Simulation summary

| crystal | case | theory | lattice constant a [Å] | lattice constant b [Å] | mean distance to the nearest neighbour [Å] | height between the outermost atoms [Å] |
|---|---|---|---|---|---|---|
| Pt2Pd3Zn2 | (100) film, about 13 Å thick (on the ordered crystal's own axes) | PBEsol | 3.913 | 5.868 | 2.615 | 12.15 |